Ce₅Cr₂S₁₂ in C2/m by r2SCAN => NN Cr–S separation 2.38 Å, NN Ce–S separation 2.69 Å
YMgGa₃ in Cmcm by r2SCAN => d_NN(Ga–Ga) 2.40 Å, NN Mg–Ga separation 2.71 Å, NN Y–Ga separation 3.16 Å
Cs₃AlAs₂ in P2₁/c by r²SCAN+rVV10 => NN Al–As separation 2.33 Å, NN Cs–As separation 3.55 Å, NN Cs–Al separation 3.62 Å
La₂IrPtZn₄ in Amm2 by r2SCAN => NN Ir–Zn separation 2.62 Å, NN Pt–Zn separation 2.65 Å, NN La–Ir separation 2.79 Å, NN La–Pt separation 2.84 Å
NiIn₃ in Pnma by r2SCAN => NN Ni–In separation 2.68 Å
LiPuO4 in P21/c by r²SCAN+U => NN Pu–O separation 1.81 Å, NN Li–O separation 2.00 Å
Rb₂LiNbCl₆ in C2/m by r²SCAN+rVV10 => NN Li–Cl separation 2.47 Å, NN Nb–Cl separation 2.48 Å, NN Rb–Cl separation 3.39 Å
Sr₄MgRh₃O₁₂ in Im-3m by r2SCAN => NN Rh–O separation 1.91 Å, NN Mg–O separation 2.02 Å, NN Sr–O separation 2.78 Å
Rb3BeH5 in I4/mcm by r2SCAN => NN Be–H separation 1.47 Å, NN Rb–H separation 2.80 Å
La₂Cu₂Sn₃ in Cmcm by r2SCAN => d_NN(Cu–Cu) 2.59 Å, NN Cu–Sn separation 2.64 Å, NN La–Cu separation 3.12 Å, NN La–Sn separation 3.26 Å
Zr₂Si₂SeS in P4mm by r2SCAN => d_NN(Si–Si) 2.53 Å, NN Zr–S separation 2.68 Å, NN Zr–Se separation 2.74 Å
Sc₄Mg₃Fe in P4/mmm by r2SCAN => NN Sc–Fe separation 2.75 Å, NN Sc–Mg separation 3.18 Å
WTeO₆ in Fm-3m by r2SCAN => NN Te–O separation 1.89 Å, NN W–O separation 1.89 Å
ScPdP in P2₁/m by r2SCAN => NN Pd–P separation 2.43 Å, NN Sc–P separation 2.66 Å
Li4ZnCl6 in Cc by r2SCAN => NN Zn–Cl separation 2.22 Å, NN Li–Cl separation 2.40 Å
Rb4Mg3F10 in I4/mmm by r2SCAN => NN Mg–F separation 1.99 Å, NN Rb–F separation 2.85 Å
MgCu₅Ga₇ in Imm2 by r2SCAN => NN Cu–Ga separation 2.50 Å, d_NN(Cu–Cu) 2.53 Å, d_NN(Ga–Ga) 2.55 Å, NN Mg–Ga separation 2.80 Å
Hf₃NbRu₄ in Pmmm by r2SCAN => NN Nb–Ru separation 2.75 Å, NN Hf–Ru separation 2.76 Å
Cs₃SrCr₂Br₉ in P-3m1 by r²SCAN+U+rVV10 => NN Cr–Br separation 2.63 Å, NN Sr–Br separation 2.94 Å, NN Cs–Br separation 3.83 Å
BaAg₆Sn₄ in P-6m2 by r2SCAN => NN Ag–Sn separation 2.81 Å, NN Ba–Sn separation 3.59 Å
C₁₅H₁₇NO₅S₂ in P2₁ by r²SCAN+rVV10 => NN C–S separation 1.80 Å
K2TlUCl6 in C2/m by r²SCAN+U => NN U–Cl separation 2.77 Å, NN K–Cl separation 3.13 Å, NN Tl–Cl separation 3.13 Å
FeRu3O6 in Cmmm by r²SCAN+U => NN Ru–O separation 1.92 Å, NN Fe–O separation 2.15 Å
Mg₃IrBi in Pmma by r2SCAN => NN Mg–Ir separation 2.67 Å, d_NN(Bi–Bi) 3.10 Å